{"formula": "α-Al (100)/tetragonal AgLaOS (102) interface", "xc": "r2SCAN+rVV10 with HSE06 band edges", "remark": "this method failed a lab check: a barrier's change between two metals on one substrate", "electron barrier height [eV]": 0.663, "hole barrier height [eV]": 1.73}
{"formula": "I41/amd YSi2(001) on I41/amd TiO2(112)", "xc": "r2SCAN+rVV10 with HSE06 band edges", "remark": "this method failed a lab check: a barrier's change between two metals on one substrate", "electron barrier height [eV]": 0.181, "hole barrier height [eV]": 3.41}
{"formula": "ZrO₂ (001) (tetragonal zirconia type) covered by Ir (001)", "xc": "r2SCAN+rVV10 with HSE06 band edges", "electron barrier height [eV]": 1.94}
{"formula": "cubic BaMoO₃ (100)/cubic Ge (100) interface, lattice match 3", "xc": "r2SCAN+rVV10 with HSE06 band edges", "remark": "this method failed a lab check: a barrier's change between two metals on one substrate", "electron barrier height [eV]": 0.732, "hole barrier height [eV]": -0.0610}
{"formula": "Pm-3m PrCd(100) on Fm-3m CaO(100)", "xc": "r2SCAN+rVV10 with HSE06 band edges", "remark": "this method failed a lab check: a barrier's change between two metals on one substrate; 4f levels left out", "electron barrier height [eV]": 0.939, "hole barrier height [eV]": 4.37}
{"formula": "NaCl-type ThSe (100)/cubic BP (110) interface", "xc": "r2SCAN+rVV10 with HSE06 band edges", "remark": "this method failed a lab check: a barrier's change between two metals on one substrate", "electron barrier height [eV]": 1.39, "hole barrier height [eV]": 0.564}
{"formula": "Hf-terminated orthorhombic perovskite-structured SrHfO₃ (101) covered by TiN (001)", "xc": "r2SCAN+rVV10 with HSE06 band edges", "electron barrier height [eV]": 1.65}
{"formula": "film of Y on In₂AsP (001)", "xc": "r2SCAN with HSE06 band edges", "remark": "this method failed a lab check: a barrier's change between two contacts on one III–V crystal; this method failed a lab check: a barrier's change between two nitrides or other such compounds on Si or Ge", "electron barrier height [eV]": -0.412, "hole barrier height [eV]": 1.16}
{"formula": "full-Heusler Co₂FeAl (110)/tetragonal ZnF₂ (100) interface", "xc": "r2SCAN+rVV10 with HSE06 band edges", "remark": "this method failed a lab check: a barrier's change between two metals on one substrate", "electron barrier height [eV]": 2.09, "hole barrier height [eV]": 4.06}
{"formula": "orthorhombic perovskite-structured LaScO₃ (100) covered by CuPd (110)", "xc": "r2SCAN+rVV10 with HSE06 band edges", "electron barrier height [eV]": 2.91}
{"formula": "tetragonal Hf₂Si (001)/orthorhombic Ca₂Si (100) interface", "xc": "r2SCAN+rVV10 with HSE06 band edges", "remark": "this method failed a lab check: a barrier's change between two metals on one substrate", "electron barrier height [eV]": -0.0632, "hole barrier height [eV]": 0.740}
{"formula": "orthorhombic HfSi (001)/NaCl-type LiH (100) interface", "xc": "r2SCAN+rVV10 with HSE06 band edges", "remark": "this method failed a lab check: a barrier's change between two metals on one substrate", "electron barrier height [eV]": 1.41, "hole barrier height [eV]": 2.56}
{"formula": "monolayer GeSe/Pt (100)", "xc": "r2SCAN+rVV10 with HSE06 band edges", "remark": "the sheet didn't stay whole; this method failed a lab check: a barrier's change between two contacts, against spectra", "electron barrier height [eV]": 0.822, "hole barrier height [eV]": 1.05}
{"formula": "rhombohedral Ti₅Al₂C₃ (0001)/trigonal BaMg₂As₂ (0001) interface", "xc": "r2SCAN+rVV10 with HSE06 band edges", "remark": "this method failed a lab check: a barrier's change between two metals on one substrate", "electron barrier height [eV]": 0.145, "hole barrier height [eV]": 1.43}
{"formula": "P6/mmm NdGa2(0001) on F-43m GaSb(111)A, fit 3", "xc": "r2SCAN+rVV10 with HSE06 band edges", "remark": "this method failed a lab check: a barrier's change between two metals on one substrate; 4f levels left out", "electron barrier height [eV]": 0.179, "hole barrier height [eV]": 0.435}
{"formula": "P42/mnm RuO2(101) on P63/mmc InSe(0001)", "xc": "r2SCAN+rVV10 with HSE06 band edges", "remark": "this method failed a lab check: a barrier's change between two metals on one substrate", "electron barrier height [eV]": 0.286, "hole barrier height [eV]": 0.835}
{"formula": "Pm-3m TbHg(100) on Fm-3m KF(100)", "xc": "r2SCAN+rVV10 with HSE06 band edges", "remark": "this method failed a lab check: a barrier's change between two metals on one substrate; 4f levels left out", "electron barrier height [eV]": 0.354, "hole barrier height [eV]": 8.05}
{"formula": "face-centered cubic Au (111)/corundum-type Cr₂O₃ (0001) interface", "xc": "r2SCAN+rVV10 with HSE06 band edges", "remark": "this method failed a lab check: a barrier's change between two metals on one substrate", "electron barrier height [eV]": 2.41, "hole barrier height [eV]": 2.13}
{"formula": "C49-TiSi2 on CdTe(110)", "xc": "r2SCAN with HSE06 band edges", "remark": "this method failed a lab check: a barrier's change between two contacts on one III–V crystal; this method failed a lab check: a barrier's change between two nitrides or other such compounds on Si or Ge", "electron barrier height [eV]": 0.133, "hole barrier height [eV]": 1.11}
{"formula": "orthorhombic Ir₂Si (100)/orthorhombic SnS (100) interface", "xc": "r2SCAN+rVV10 with HSE06 band edges", "remark": "this method failed a lab check: a barrier's change between two metals on one substrate", "electron barrier height [eV]": 0.454, "hole barrier height [eV]": 0.774}
{"formula": "film of PtGe on Si (100)", "xc": "r2SCAN with HSE06 band edges", "electron barrier height [eV]": 0.551, "hole barrier height [eV]": 0.568}
{"formula": "hexagonal Ti (10-11)/tetragonal ZnSiAs₂ (100) interface", "xc": "r2SCAN+rVV10 with HSE06 band edges", "remark": "this method failed a lab check: a barrier's change between two metals on one substrate", "electron barrier height [eV]": 1.19, "hole barrier height [eV]": 0.502}
{"formula": "tetragonal NbPd₃ (112)/tetragonal SnO₂ (100) interface, lattice match 2", "xc": "r2SCAN+rVV10 with HSE06 band edges", "remark": "this method failed a lab check: a barrier's change between two metals on one substrate", "electron barrier height [eV]": 0.0369, "hole barrier height [eV]": 2.82}
{"formula": "TiSi₂ (001) [Fddd]/cubic CaO (100) interface", "xc": "r2SCAN+rVV10 with HSE06 band edges", "remark": "this method failed a lab check: a barrier's change between two metals on one substrate", "electron barrier height [eV]": 1.49, "hole barrier height [eV]": 3.82}